DFT results

| Crystal | Case | Method | Remark | Transition-state destabilisation relative to the clean surface, both energies referenced to the gas (positive = less stable) [eV] |
|---|---|---|---|---|
| reaction Mo(C6H6)2* + O* → Mo(cyclo[CCHCHCHCHCH])(C6H6)* + OH* on Mo(110) precovered with 4.6 O per nm² | surface cell area 1.75 nm² | rev-vdW-DF2 | this method missed its lab check on clean surfaces' barriers; the clean surface's cell may differ in width | 0.50 |